Computed values

At the DFT-r2SCAN level, Cl at the Σ11 (113)[1-10] STGB in bcc Mo (solute at its minimum-energy site, area per solute 0.99 nm²) shows a distance between the chlorine solute and its closest molybdenum neighbor of 2.33 Å, a Bader charge of the Cl solute of -0.90 e and a site volume of the Cl solute from Voronoi tessellation of 14.9 Å^3.